Compound  System  Functional  Remark  Result
clean Ru(0001)  ordered monolayer of the phosphonic acid C6H6F9O3P (R-PO(OH)2 → RPO3H* + ½ H2, R = 1H,1H,2H,2H-perfluorohexyl), surface density 2.27 molecules per nm², 1 in each cell  optB88-vdW on rev-vdW-DF2 geometries  this kind of calculation missed its lab check; such changes were mostly too negative; noisy by about 0.05 eV  work function change upon coating -1.70 eV
clean Co(0001)  ordered monolayer of the carboxylic acid C13H23F3O2 (R-COOH → RCOO* + ½ H2, R = 12,12,12-trifluorododecyl), surface density 4.76 molecules per nm², 1 in each cell  r2SCAN+rVV10 on rev-vdW-DF2 geometries  this kind of calculation missed its lab check; such changes were mostly too negative  work function change upon coating -0.05 eV
clean Ta(110)  ordered monolayer of the amine C8H19N (R-NH2 → RNH2*, R = octyl), surface density 4.35 molecules per nm², 1 in each cell  BEEF-vdW on rev-vdW-DF2 geometries  this kind of calculation missed its lab check; such changes were mostly too negative  work function change upon coating -2.79 eV
clean Re(0001)  ordered monolayer of the phosphonic acid C6H7O3P (R-PO(OH)2 → RPO3H* + ½ H2, R = phenyl), surface density 5.08 molecules per nm², 2 in each cell  BEEF-vdW on rev-vdW-DF2 geometries  this kind of calculation missed its lab check; such changes were mostly too negative  work function change upon coating -2.61 eV
clean Al(111)  ordered monolayer of the carboxylic acid C3H6O2 (R-COOH → RCOO* + ½ H2, R = ethyl), surface density 3.63 molecules per nm², 1 in each cell  BEEF-vdW on rev-vdW-DF2 geometries  this kind of calculation missed its lab check; such changes were mostly too negative; a thicker slab binds a little more weakly  work function change upon coating -1.51 eV
hydroxyl-covered m-HfO₂(001) bearing 7.6 bridging OH/nm²  ordered monolayer of the aminosilane C12H29NSi (O-H* + R-SiMe2(NMe2) → O-SiMe2R* + HNMe2, R = octyl), surface density 2.53 molecules per nm², 2 in each cell  optB88-vdW on rev-vdW-DF2 geometries  this kind of calculation missed its lab check; such changes were mostly too negative  ΔWF upon coating (vacuum-level offset, band bending not included) -0.36 eV
bare GaN(101̄0) surface  ordered monolayer of the carboxylic acid C11H5F17O2 (R-COOH → RCOO* + H*, R = 1H,1H,2H,2H-perfluorodecyl, H* on a surface anion), surface density 3.04 molecules per nm², 1 in each cell  BEEF-vdW on rev-vdW-DF2 geometries  this kind of calculation missed its lab check; such changes were mostly too negative  ΔWF upon coating (vacuum-level offset, band bending not included) 0.20 eV
bare TiN(100) surface  ordered monolayer of the alcohol C12H26O (R-OH → RO* + ½ H2, R = dodecyl), surface density 3.2 molecules per nm², 2 in each cell  BEEF-vdW on rev-vdW-DF2 geometries  this kind of calculation missed its lab check; such changes were mostly too negative  work function change upon coating 0.20 eV
bare anatase TiO2(101)  ordered monolayer of the carboxylic acid C9H18O2 (R-COOH → RCOO* + H*, R = octyl, H* on a surface anion), 5.17 molecules per nm², 2 per cell  r2SCAN+rVV10 on rev-vdW-DF2 geometries  this kind of calculation missed its lab check; such changes were mostly too negative  ΔWF upon coating (vacuum-level offset, band bending not included) -0.77 eV
bare tetragonal SrTiO3(001), SrO-ended  ordered monolayer of C6H6O (R-OH → RO* + H*, R = phenyl, H* on a surface anion), surface density 2.2 molecules per nm², 2 in each cell  rev-vdW-DF2  this kind of calculation missed its lab check; such changes were mostly too negative  ΔWF upon coating (vacuum-level offset, band bending not included) 1.69 eV
clean Pt(111)  ordered monolayer of the phosphonic acid C4H11O3P (R-PO(OH)2 → RPO3* + H2, R = butyl), surface density 5 molecules per nm², 1 in each cell  r2SCAN+rVV10 on rev-vdW-DF2 geometries  this kind of calculation missed its lab check; such changes were mostly too negative  work function change upon coating -1.66 eV
bare θ-TaN(0001), ending in Ta  ordered monolayer of the carboxylic acid C9H18O2 (R-COOH → RCOO* + ½ H2, R = octyl), surface density 5.38 molecules per nm², 2 in each cell  BEEF-vdW on rev-vdW-DF2 geometries  this kind of calculation missed its lab check; such changes were mostly too negative; a carboxylate has bent over, and binds through its carbon too  work function change upon coating -1.59 eV